{"formula": "CsLaO₂", "sg": "No. 166", "case": "partner: Al(001)", "xc": "r2SCAN with HSE06's edges", "electron Schottky barrier height ΦBn at the interface with Al(001) from r2SCAN with HSE06 band edges [eV]": 0.54, "Schottky barrier height for holes φBp against aluminum (001), calculated with r2SCAN and HSE06 band-edge positions [eV]": 3.44}
{"formula": "A-La₂O₃", "case": "partner: Al(001)", "xc": "r2SCAN with HSE06's edges", "electron Schottky barrier height ΦBn at the interface with Al(001) from r2SCAN with HSE06 band edges [eV]": 1.45, "Schottky barrier height for holes φBp against aluminum (001), calculated with r2SCAN and HSE06 band-edge positions [eV]": 3.84}